First-principles data

## TaNb$_{2}$Ge$_{2}$ (P4/mbm), substitutional As impurity at the Ge site, 1 in 12
HSE06 results
substitution energy: 0.19 eV

## Zr$_{8}$Al$_{4}$CN$_{3}$ (P$\bar{3}$m1), substitutional Pb impurity at the Al site (site 2 of 2), 1 in 12
GGA-PBEsol results
substitution energy: 0.18 eV

## MgGaAlO$_{4}$ (C2/m), substitutional Sn impurity at the Ga site, 1 in 6
r2SCAN+D3(BJ)-ATM results
remark: doubtful: it includes the strain energy of another functional's geometry
substitution energy: 3.90 eV

## Hf$_{4}$IrAs (P4/mcc), substitutional Ga impurity at the As site, 1 in 4
r²SCAN results
substitution energy: 0.92 eV

## Ag$_{6}$Cu (I4/mmm), substitutional Cd impurity at the Ag site (site 1 of 3), 1 in 30
SOGGA11 results
substitution energy: -0.17 eV

## Sn$_{2}$Ge$_{2}$SeTe$_{3}$ (R3m), substitutional Bi impurity at the Ge site (next to 3 Se and 3 Te), 1 in 8
HSE06 results
remark: doubtful: it includes the strain energy of another functional's geometry
substitution energy: 0.41 eV

## TiW$_{2}$Mn (F$\bar{4}$3m), substitutional Mo impurity at the Mn site, 1 in 8
optB88-vdW results
remark: doubtful: it includes the strain energy of another functional's geometry
substitution energy: 0.15 eV

## La$_{3}$YIn$_{4}$ (P4/mmm), substitutional Cd impurity at the In site (8-fold site), 1 in 16
r2SCAN+SOC results
remark: doubtful: it includes the strain energy of another functional's geometry
substitution energy: 0.45 eV

## CuAsTe$_{3}$ (P2$_{1}$), substitutional Bi impurity at the As site, 1 in 8
SevenNet-l3i5 (machine-learned potential) results
remark: doubtful
substitution energy: -0.65 eV

## Rb₂HgSnTe₄ (rubidium mercury tin telluride) (I4̄2m), Cs_Rb center, 1 in 8
r²SCAN results
remark: doubtful: it includes the strain energy of another functional's geometry
substitution energy: -0.03 eV

## fluorite-type purple gold, substitutional Mg impurity at the Au site, 1 in 8
MACE-MPA-0 (machine-learned potential) results
substitution energy: 2.76 eV

## MoSTe (Pnma), substitutional Sb impurity at the S site, 1 in 8
HSE06+D3(BJ) results
remark: doubtful: it includes the strain energy of another functional's geometry
substitution energy: 2.58 eV